| Formula | System | Method | Remark | Result |
|---|---|---|---|---|
| wurtzite AlN with substitutional Be on 12.5% of cations, charge-compensated by N vacancies on 4.17% of the N sublattice | no applied stress, one SQS realization with cell contents Al42Be6N46, uniformly poled (one domain) | r²SCAN+rVV10 | not checked against measurements | elastic constant C11 368 GPa; elastic constant C12 132 GPa; elastic constant C13 103 GPa; elastic constant C33 345 GPa; elastic constant C44 110 GPa |
| HfO2:Zr (Pca2₁, Zr on 75% of cation sites) | zero stress, single Zr24Hf8O64 SQS, single domain, axis 1 ∥ long axis, axis 3 ∥ P (fluorite reference) | r²SCAN+rVV10 | not checked against measurements | elastic constant C11 388 GPa; elastic constant C22 397 GPa; elastic constant C33 383 GPa; elastic constant C23 129 GPa; elastic constant C13 113 GPa; elastic constant C12 151 GPa |
| wz-GaN:Zn,Ge with 8.33% Zn and 8.33% Ge as percentages of all cation sites | no applied stress, one SQS realization with cell contents Ga40Zn4Ge4N48, uniformly poled (one domain) | r2SCAN meta-GGA | not checked against measurements | elastic constant C11 351 GPa; elastic constant C12 130 GPa; elastic constant C13 94 GPa; elastic constant C33 383 GPa; elastic constant C44 94 GPa |
| wz-AlN with Y on 8.33% of all cation sites, added plane by plane to adjacent (0001) layers | Al44Y4N48 supercell, cell relaxed to zero stress, no domain walls | HSE06 hybrid DFT | not checked against measurements | elastic constant C11 356 GPa; elastic constant C12 134 GPa; elastic constant C13 116 GPa; elastic constant C33 329 GPa; elastic constant C44 99 GPa |
| polar orthorhombic (Pca21) HfO2 | (011) film at 0% biaxial strain, single domain, axis 1 the long one and 3 along the polarization as counted from fluorite | DFT (PBEsol) | not checked against measurements | elastic constant C11 396 GPa; elastic constant C22 400 GPa; elastic constant C33 390 GPa; elastic constant C23 132 GPa; elastic constant C13 120 GPa; elastic constant C12 155 GPa |
| polar orthorhombic (Pca21) HfO2 with Cd on 3.12% of the cation sites and compensating vacancies on 1.56% of the O sites | zero stress, single Hf31CdO63 SQS, single domain, axis 1 ∥ long axis, axis 3 ∥ P (fluorite reference) | HSE06 hybrid DFT | not checked against measurements | elastic constant C11 367 GPa; elastic constant C22 403 GPa; elastic constant C33 404 GPa; elastic constant C23 131 GPa; elastic constant C13 109 GPa; elastic constant C12 141 GPa |
| Dy-doped wurtzite GaN with Dy on 25% of cation sites | no applied stress, one SQS realization with cell contents Ga36Dy12N48, uniformly poled (one domain) | HSE06 hybrid DFT | not checked against measurements | elastic constant C11 264 GPa; elastic constant C12 126 GPa; elastic constant C13 113 GPa; elastic constant C33 253 GPa; elastic constant C44 73 GPa |
| polar orthorhombic (Pca21) ZrO2 with Ti on 6.25% of the cation sites | (111) film at 0% biaxial strain, one quasi-random Zr30Ti2O64 cell, single domain, axis 1 the long one and 3 along the polarization as counted from fluorite | DFT (PBEsol) | not checked against measurements | elastic constant C11 318 GPa; elastic constant C22 359 GPa; elastic constant C33 351 GPa; elastic constant C23 112 GPa; elastic constant C13 87 GPa; elastic constant C12 118 GPa |
| polar orthorhombic (Pca21) Hf0.5Zr0.5O2 with Y on 6.25% of the cation sites, Gd on 6.25% of the cation sites and compensating vacancies on 3.12% of the O sites | stress-free, one quasi-random Hf14Zr14Y2Gd2O62 cell, single domain, axis 1 the long one and 3 along the polarization as counted from fluorite | r²SCAN+rVV10 | not checked against measurements | elastic constant C11 334 GPa; elastic constant C22 376 GPa; elastic constant C33 380 GPa; elastic constant C23 132 GPa; elastic constant C13 116 GPa; elastic constant C12 147 GPa |
| wurtzite AlN with Be on 16.7% of the cation sites and Zr on 16.7% of the cation sites | stress-free, one quasi-random Al32Be8Zr8N48 cell, single domain | DFT (PBEsol) | not checked against measurements | elastic constant C11 292 GPa; elastic constant C12 139 GPa; elastic constant C13 128 GPa; elastic constant C33 248 GPa; elastic constant C44 98 GPa |
| wz-GaN:Zn,Ti with 16.7% Zn and 16.7% Ti as percentages of all cation sites | no applied stress, one SQS realization with cell contents Ga32Zn8Ti8N48, uniformly poled (one domain) | HSE06 hybrid DFT | not checked against measurements | elastic constant C11 317 GPa; elastic constant C12 134 GPa; elastic constant C13 110 GPa; elastic constant C33 319 GPa; elastic constant C44 83 GPa |
| Sc-doped wurtzite AlN with Sc on 50% of cation sites | single-domain (0001) epitaxial film, -3% biaxial strain, alloy modeled by one Al24Sc24N48 SQS | r²SCAN+rVV10 | not checked against measurements | elastic constant C11 297 GPa; elastic constant C12 166 GPa; elastic constant C13 142 GPa; elastic constant C33 190 GPa; elastic constant C44 87 GPa |
| polar orthorhombic (Pca21) ZrO2 with Gd on 6.25% of the cation sites, Sc on 6.25% of the cation sites and compensating vacancies on 3.12% of the O sites | stress-free, one quasi-random Zr28Gd2Sc2O62 cell, single domain, axis 1 the long one and 3 along the polarization as counted from fluorite | DFT (PBEsol) | not checked against measurements; a more distorted form of the stress-free polar phase is lower | elastic constant C11 331 GPa; elastic constant C22 354 GPa; elastic constant C33 362 GPa; elastic constant C23 126 GPa; elastic constant C13 116 GPa; elastic constant C12 140 GPa |
| In-doped wurtzite AlN with In on 33.3% of cation sites | single-domain (0001) epitaxial film, -2% biaxial strain, alloy modeled by one Al32In16N48 SQS | r2SCAN meta-GGA | not checked against measurements | elastic constant C11 354 GPa; elastic constant C12 152 GPa; elastic constant C13 108 GPa; elastic constant C33 376 GPa; elastic constant C44 84 GPa |
| Pca2₁ ZrO2 with 6.25% Al on cation sites and 3.12% F on anion sites | zero stress, single Zr30Al2O62F2 SQS, single domain, axis 1 ∥ long axis, axis 3 ∥ P (fluorite reference) | r²SCAN+rVV10 | not checked against measurements | elastic constant C11 324 GPa; elastic constant C22 375 GPa; elastic constant C33 378 GPa; elastic constant C23 128 GPa; elastic constant C13 95 GPa; elastic constant C12 125 GPa |
| Ga-doped wurtzite Al0.75Sc0.25N with Ga on 8.33% of cation sites | single-domain (0001) epitaxial film, -2% biaxial strain, alloy modeled by one Al32Sc12Ga4N48 SQS | r2SCAN meta-GGA | not checked against measurements | elastic constant C11 350 GPa; elastic constant C12 164 GPa; elastic constant C13 130 GPa; elastic constant C33 308 GPa; elastic constant C44 90 GPa |
| polar orthorhombic (Pca21) ZrO2 with Ga on 3.12% of the cation sites and Nb on 3.12% of the cation sites | stress-free, one quasi-random Zr30GaNbO64 cell, single domain, axis 1 the long one and 3 along the polarization as counted from fluorite | r²SCAN+rVV10 | not checked against measurements | elastic constant C11 347 GPa; elastic constant C22 376 GPa; elastic constant C33 375 GPa; elastic constant C23 122 GPa; elastic constant C13 100 GPa; elastic constant C12 130 GPa |
| wurtzite AlN doped with O (6.25% of anion sites), charge-compensated by cation vacancies (2.08% of cation sites) | Al47N45O3 supercell, cell relaxed to zero stress, no domain walls | DFT (PBEsol) | not checked against measurements | elastic constant C11 361 GPa; elastic constant C12 130 GPa; elastic constant C13 104 GPa; elastic constant C33 335 GPa; elastic constant C44 107 GPa |
| wurtzite AlN in which Si replaces 2.08% of the cations and C replaces 2.08% of the anions | no applied stress, one SQS realization with cell contents Al47SiCN47, uniformly poled (one domain) | r2SCAN meta-GGA | not checked against measurements | elastic constant C11 408 GPa; elastic constant C12 137 GPa; elastic constant C13 104 GPa; elastic constant C33 384 GPa; elastic constant C44 123 GPa |
| Gd-doped wurtzite AlN with Gd on 8.33% of cation sites | single-domain (0001) epitaxial film, +3% biaxial strain, alloy modeled by one Al44Gd4N48 SQS | r²SCAN+rVV10 | not checked against measurements | elastic constant C11 310 GPa; elastic constant C12 103 GPa; elastic constant C13 108 GPa; elastic constant C33 265 GPa; elastic constant C44 119 GPa |